{"compound": "MgGe₂As₂", "space_group": "I4₁/amd, tetragonal", "method": "r2SCAN+rVV10", "bulk modulus [GPa]": 61}